Calculated properties

Compound & Space group & Case & Theory & Remark & Result \\
\hline
W4PdGaS8 & F-43m & - & DFT (PBEsol) & without LO-TO splitting & highest optical phonon frequency at Γ 601 1/cm \\
Fe2TeS6 & P42/mnm & at 15 GPa & DFT (PBEsol) & - & total magnetic moment per atom 0.26 μB/atom \\
CuSn$_5$Sb$_4$ & I4/mmm & - & PET-OMat-S (machine-learned potential) & - & lowest Γ-point phonon frequency excluding acoustic modes (imaginary reported as negative) 10.78 1/cm \\
Al$_6$N$_3$PAs$_2$ & P3m1 & - & PET-OMAD-S (machine-learned potential) & - & compression modulus 104 GPa \\
SrRh$_2$O$_6$ & P$\bar{3}$1m & - & TM & - & total magnetic moment per atom 0.23 μB/atom \\
VFeCoRh & Pmmm & - & PBEsol+SOC & - & total magnetic moment per atom 0.30 μB/atom \\
Pb3HgTe4 & P-1 & P-1 order & PET-OMat-S (machine-learned potential) & - & formation energy -0.30 eV/atom \\
C$_{17}$H$_{10}$FN$_3$O$_2$ & P$\bar{1}$ & at 4.5 GPa & GW (G₀W₀@r2SCAN) & - & calculated bandgap energy 3.72 eV \\